Calculated properties

| Crystal | Case | Functional | Remark | ΔE_vac (P+ surface minus P− surface) [eV] |
|---|---|---|---|---|
| free-standing (101) slab of polar orthorhombic (Pca21) ZrO2 with 6 cation layers | polar axis c, bare | LDA on r²SCAN+rVV10 geometries | not checked against measurements; it may have no barrier to the lower form; only metastable | -1.37 |
| free-standing (001) slab of polar orthorhombic (Pca21) HfO2 with 6 cation layers | polar axis c, with 1 × (NH2⁻ added on the positive face and H⁺ added on the negative face) per 26 Å² cell | PBEsol on r²SCAN+rVV10 geometries | not checked against measurements; sensitive to the arrangement of H | -1.27 |
| free-standing (111) slab of polar orthorhombic (Pca21) Hf0.5Zr0.5O2 with 5 cation layers | polar axis c, Hf and Zr in alternate planes, with 1 × (NH2⁻ added on the positive face and H⁺ added on the negative face) per 45 Å² cell | PBEsol on r²SCAN+rVV10 geometries | not checked against measurements; sensitive to the arrangement of H | 0.17 |
| free-standing wurtzite (P6_3mc) AlN(0001) slab with 6 cation layers | 2×2 cell, with 4 × (F⁻ added on the positive face and H⁺ added on the negative face) per 33 Å² cell | r²SCAN+rVV10 | not checked against measurements; unsure, as the film's gap is nearly or fully closed in r2SCAN+rVV10; sensitive to the arrangement of H | 5.15 |